Simulation summary

1. orthorhombic Pd3 Pt1 Si4 Zr2 (C222): DFT (r2SCAN) ρ 8.459 g/cm3, average nearest-neighbour interatomic distance 2.482 Å, a 5.588 Å, b-axis lattice constant 10.17 Å, lattice parameter c 5.588 Å, mean interatomic distance between platinum and its 4 nearest neighbouring atoms 2.430 Å